Calculated properties

formula & case & functional & remark & quadrupole coupling C_Q of ⁷¹Ga [MHz] & field-gradient asymmetry η \\
\hline
amorphous indium gallium zinc oxide with an atomic ratio of In:Ga:Zn = 1:3:2 & Ga atom (bonded to 4 O; 3.79 Å from the defect) at an O vacancy holding one H (charge -1; as H on metal; the missing O was bonded to 2 Ga and 1 Zn; nearest metals Ga at 1.5 Å, Ga at 1.6 Å, Zn at 2.0 Å, Ga at 3.5 Å and Zn at 3.5 Å) & r²SCAN & such values missed their lab check; a learned potential made the glass; metals trap two of the electrons, and in HSE06 such forms are almost never as stable as charge +1 & 24.3 & 0.28 \\